Formula, Symmetry, Case, Method, Remark, Substitution energy E_sub [eV]
Ni2Al5, P63/mmc, "Ag substituting for Ni (9-fold site), 1 in 8", DFT-r2SCAN, -, 2.71
Mo₃WS₇Te, P3m1, "Sb dopant on a Mo site (Sb_Mo) (site 3 of 3), on 1 of 9 sublattice sites", vdW-DF-C09, doubtful: it includes the strain energy of another functional's geometry, 4.42
Al₅Mo, P1̄, "Ge dopant on an Al site (Ge_Al) (next to 9 Al and 3 Mo), on 1 of 30 sublattice sites", DFT-r2SCAN, -, 1.02
GeSi₃, R3m, "Al dopant on a Ge site (Al_Ge), on 1 of 7 sublattice sites", SCAN, doubtful: it includes the strain energy of another functional's geometry, 0.90
SnF₂, P4₁2₁2, "Ge dopant on a Sn site (Ge_Sn), on 1 of 8 sublattice sites", DFT-PBE, -, 0.52
Al₁₀MoNb, R3̄, "Ta dopant on a Mo site (Ta_Mo), on 1 of 4 sublattice sites", PBE+rVV10L, doubtful: it includes the strain energy of another functional's geometry, 0.25
MoW₂S₄Se₂, -, "Sb dopant on a Se site (Sb_Se) (next to 2 Mo and 1 W) in a sheet, on 1 of 6 sublattice sites", DFT-PBE, doubtful: it includes the strain energy of another functional's geometry, 2.17
Hf₂CN, R3̄m, "Mo dopant on a Hf site (Mo_Hf) (next to 3 C and 3 N), -0.5% biaxial strain in the (0001) plane (cubic {111}), 1 in 16 substituted", DFT-PBE, doubtful: it includes the strain energy of another functional's geometry, 2.55
CuBrI, P4̄m2, "Te dopant on a Br site (Te_Br), on 1 of 8 sublattice sites", DFT-PBE, doubtful: it includes the strain energy of another functional's geometry, 1.20
WTaS₄, P6̄m2, "As dopant on a S site (As_S) (next to 3 Ta), on 1 of 16 sublattice sites", optB86b-vdW, doubtful: it includes the strain energy of another functional's geometry, 2.45
MoWSn₂S₈, Pmm2, "Sb dopant on a Sn site (Sb_Sn) (site 1 of 2), on 1 of 4 sublattice sites", optB88-vdW, doubtful: it includes the strain energy of another functional's geometry, 0.37
MoW₃S₈, P6̄m2, "vanadium dopant on a Mo site, on 1 of 4 sublattice sites", SevenNet-l3i5+D3(BJ) (machine-learned potential), -, 0.05